compound	space group	system	functional	remark	substitution energy [eV]
zinc(II) oxide	-	Mo-for-Zn substitution, substituted fraction x = 1/18	GGA-PBEsol	-	3.04
Cd5ZnTe6	R3	Se substituting for Te (site 3 of 4), 1 in 12	HSE06	doubtful: it includes the strain energy of another functional's geometry	-0.32
Na3Mn2SbO6	C2/m	Pb substituting for Mn, 1 in 6	r²SCAN+rVV10	-	3.10
Pd3Te4	I41/amd	Pt substituting for Pd (4-fold site), 1 in 12	AM05	doubtful: it includes the strain energy of another functional's geometry	0.17
In8As7Sb	R3	Se-for-As substitution (site 2 of 3), substituted fraction x = 1/14	GGA-PBEsol	-	-0.30
Au7Zn	Fm-3m	Ga-for-Zn substitution, substituted fraction x = 1/4	HSE06	doubtful: it includes the strain energy of another functional's geometry	0.24
Ta6MnAl6	R-3m	W-for-Ta substitution (14-fold site), substituted fraction x = 1/24	PET-OMat-S (machine-learned potential)	not the ground state	0.33
RbCuC2	P42/mmc	K-for-Rb substitution, substituted fraction x = 1/8	MACE-MPA-0 (machine-learned potential)	-	0.05
six-layer hexagonal barium ruthenium trioxide	-	La-for-Ba substitution (site 1 of 2), substituted fraction x = 1/6	r²SCAN	-	-1.58
Sc4AlN5	I4/m	Ti-for-Sc substitution, substituted fraction x = 1/12	GGA-PBEsol	-	0.10
TaMo3S6Se2	P-6m2	As-for-S substitution (site 3 of 3), substituted fraction x = 1/18	PET-MAD-S 1.6 (machine-learned potential)	doubtful: it includes the strain energy of another functional's geometry	1.42
MoSi2-type Ti2Pd	-	Lu-for-Ti substitution, substituted fraction x = 1/18	WC	doubtful: it includes the strain energy of another functional's geometry	0.54
TaNbW2	F-43m	Ti substituting for Nb, 1 in 8	MS0	doubtful: it includes the strain energy of another functional's geometry	0.17
copper sulphate	-	Cl-for-O substitution (1-fold site) in a sheet, substituted fraction x = 1/16	HSE06	not the ground state; doubtful: it includes the strain energy of another functional's geometry	1.66
La9In3N2	P-3m1	Pb-for-In substitution (site 2 of 2), substituted fraction x = 1/6	mBEEF	doubtful: it includes the strain energy of another functional's geometry	-0.35
Y5Ru2Ga	Fmmm	Ge substituting for Ga, 1 in 4	r²SCAN+rVV10	-	-0.58